Simulation summary

CuPN2 (I-42d), +2.25% uniaxial strain along [110], other dimensions held
functional: PET-OMat-S (machine-learned potential)
energy relative to the unstrained cell: 4.426 meV/atom
uniaxial stress, positive in tension: 6.288 GPa